{"compound": "CuB2C8N8", "system": "P substituting for N (site 1 of 3) in a sheet, 1 in 8", "method": "optPBE-vdW", "total magnetic moment per cell [Bohr magnetons]": 1, "largest single-site spin moment (m_max) [Bohr magnetons]": 0.680}